First-principles data

r2SCAN gives Ba3Pb2Ge7 in C2/m a mean Pb–neighbor distance (12 nearest neighbors) of 3.412 Å and a mean Ge–neighbor distance (12 nearest neighbors) of 3.371 Å.